Computed values

crystal  case  functional  remark  result
a-InZnO (In:Zn = 1:1)  O atom (neighbours Zn at 2.00 Å (which has 4 O), Zn at 2.04 Å (4 O), In at 2.11 Å (5 O), In at 2.29 Å (5 O)), defect-free, quenched sample 4, 1 eV broadening, energy scale calibrated to ZnO's measured peak  LAK with a full core hole on r2SCAN geometries  not checked against measurements; a learned potential made the glass  cross section at the 1st of 3 maxima in the O K-edge NEXAFS spectrum 0.98 Mb; O K-edge XAS peak cross-section (peak 2 of 3) 0.64 Mb; σ$_{abs}$ at the 3rd of 3 O K-edge peaks 0.55 Mb
InGaZnO$_4$ quenched into the amorphous state at 3 K ps⁻¹  O atom (neighbours Ga at 1.90 Å (which has 4 O), Ga at 2.06 Å (5 O), In at 2.17 Å (5 O), In at 2.27 Å (5 O); 3.26 Å from the defect) at an O vacancy (charge +2; the missing O was bonded to 1 In, 1 Ga and 2 Zn; nearest metals Zn at 2.1 Å, Zn at 2.2 Å, Ga at 2.2 Å, In at 2.3 Å and Ga at 2.9 Å), 1 eV broadening, energy scale calibrated to ZnO's measured peak  r2SCAN with half a core hole  not checked against measurements; a learned potential made the glass  cross section at the 1st of 3 maxima in the O K-edge NEXAFS spectrum 0.92 Mb; O K-edge XAS peak cross-section (peak 2 of 3) 1.13 Mb; σ$_{abs}$ at the 3rd of 3 O K-edge peaks 0.50 Mb
non-crystalline In–Ga–Zn oxide with [In]:[Ga]:[Zn] = 5:1:6  O atom (neighbours Zn at 1.93 Å (which has 4 O), In at 2.03 Å (6 O), In at 2.25 Å (6 O)), defect-free, quenched sample 4, 1 eV broadening, energy scale calibrated to ZnO's measured peak  LAK with a full core hole on r2SCAN geometries  not checked against measurements; a learned potential made the glass  cross section at the 1st of 2 maxima in the O K-edge NEXAFS spectrum 0.90 Mb; O K-edge XAS peak cross-section (peak 2 of 2) 0.74 Mb
non-crystalline In–Ga–Zn oxide with [In]:[Ga]:[Zn] = 5:1:3  O atom (neighbours Ga at 1.83 Å (which has 5 O), In at 2.10 Å (5 O), In at 2.16 Å (4 O); 3.34 Å from the defect) at an O vacancy (charge 0; the missing O was bonded to 3 In and 1 Zn; nearest metals In at 1.7 Å, In at 1.8 Å, In at 2.7 Å, Zn at 2.7 Å and In at 3.6 Å), 1 eV broadening, energy scale calibrated to ZnO's measured peak  LAK with a full core hole on r2SCAN geometries  not checked against measurements; a learned potential made the glass  cross section at the 1st of 3 maxima in the O K-edge NEXAFS spectrum 0.85 Mb; O K-edge XAS peak cross-section (peak 2 of 3) 0.87 Mb; σ$_{abs}$ at the 3rd of 3 O K-edge peaks 0.35 Mb
non-crystalline In–Ga–Zn oxide with [In]:[Ga]:[Zn] = 3:1:2  O atom (of a hydroxyl; neighbours In at 2.32 Å (which has 6 O), In at 2.34 Å (6 O), In at 2.36 Å (6 O); H at 0.972 Å; 0.97 Å from the defect) at interstitial H (charge +1; as a hydroxyl; nearest metals In at 2.6 Å, In at 2.6 Å, In at 2.7 Å, In at 3.1 Å and In at 3.3 Å), 1 eV broadening, energy scale calibrated to ZnO's measured peak  r2SCAN with half a core hole  not checked against measurements; a learned potential made the glass  cross section at the 1st of 3 maxima in the O K-edge NEXAFS spectrum 1.12 Mb; O K-edge XAS peak cross-section (peak 2 of 3) 0.96 Mb; σ$_{abs}$ at the 3rd of 3 O K-edge peaks 1.05 Mb
amorphous In-Zn oxide (In:Zn = 1:3)  O atom (of a hydroxyl; neighbours Zn at 1.97 Å (which has 5 O), In at 2.10 Å (6 O); H at 1.011 Å; 1.01 Å from the defect) at interstitial H (charge +1; as a hydroxyl; nearest metals Zn at 2.3 Å, In at 2.5 Å, Zn at 2.7 Å, Zn at 2.7 Å and Zn at 2.8 Å), 1 eV broadening, energy scale calibrated to ZnO's measured peak  r2SCAN with half a core hole  not checked against measurements; a learned potential made the glass; includes a lasting rearrangement of the glass  cross section at the 1st of 2 maxima in the O K-edge NEXAFS spectrum 0.86 Mb; O K-edge XAS peak cross-section (peak 2 of 2) 1.57 Mb
non-crystalline In–Ga–Zn oxide with [In]:[Ga]:[Zn] = 10:1:1  O atom (neighbours Ga at 1.85 Å (which has 4 O), In at 2.04 Å (5 O), In at 2.22 Å (5 O); 2.87 Å from the defect) at an O vacancy (charge +2; the missing O was bonded to 3 In; nearest metals In at 2.3 Å, In at 2.5 Å, In at 3.0 Å, In at 3.2 Å and In at 3.5 Å), 1 eV broadening, energy scale calibrated to ZnO's measured peak  r2SCAN with half a core hole  not checked against measurements; a learned potential made the glass  cross section at the 1st of 2 maxima in the O K-edge NEXAFS spectrum 0.76 Mb; O K-edge XAS peak cross-section (peak 2 of 2) 0.87 Mb
non-crystalline In–Ga–Zn oxide with [In]:[Ga]:[Zn] = 2:1:2  O atom (neighbours Ga at 1.81 Å (which has 4 O), In at 2.01 Å (4 O), Zn at 2.02 Å (4 O); 1.88 Å from the defect) at an O vacancy (charge +2; the missing O was bonded to 2 In, 1 Ga and 1 Zn; nearest metals Ga at 2.1 Å, Zn at 2.4 Å, In at 2.4 Å, In at 2.6 Å and Ga at 3.2 Å), 1 eV broadening, energy scale calibrated to ZnO's measured peak  r2SCAN with a full core hole  not checked against measurements; a learned potential made the glass  cross section at the 1st of 4 maxima in the O K-edge NEXAFS spectrum 1.02 Mb; O K-edge XAS peak cross-section (peak 2 of 4) 0.71 Mb; σ$_{abs}$ at the 3rd of 4 O K-edge peaks 0.61 Mb; O K-edge absorption cross section at the 4th of 4 peaks 0.53 Mb
Ga$_2$O$_3$ (amorphous)  O atom (neighbours Ga at 1.83 Å (which has 4 O), Ga at 1.83 Å (4 O), Ga at 2.02 Å (6 O)), defect-free, quenched sample 1, 1 eV broadening, energy scale calibrated to ZnO's measured peak  LAK with a full core hole on r2SCAN geometries  not checked against measurements; a learned potential made the glass  cross section at the 1st of 4 maxima in the O K-edge NEXAFS spectrum 0.88 Mb; O K-edge XAS peak cross-section (peak 2 of 4) 0.96 Mb; σ$_{abs}$ at the 3rd of 4 O K-edge peaks 0.92 Mb; O K-edge absorption cross section at the 4th of 4 peaks 0.45 Mb
non-crystalline In–Ga–Zn oxide with [In]:[Ga]:[Zn] = 1:3:2  O atom (neighbours Ga at 1.80 Å (which has 4 O), Zn at 1.96 Å (4 O), Zn at 2.00 Å (4 O)), defect-free, quenched sample 4, 1 eV broadening, energy scale calibrated to ZnO's measured peak  LAK with a full core hole on r2SCAN geometries  not checked against measurements; a learned potential made the glass  cross section at the 1st of 4 maxima in the O K-edge NEXAFS spectrum 1.14 Mb; O K-edge XAS peak cross-section (peak 2 of 4) 0.44 Mb; σ$_{abs}$ at the 3rd of 4 O K-edge peaks 0.49 Mb; O K-edge absorption cross section at the 4th of 4 peaks 0.37 Mb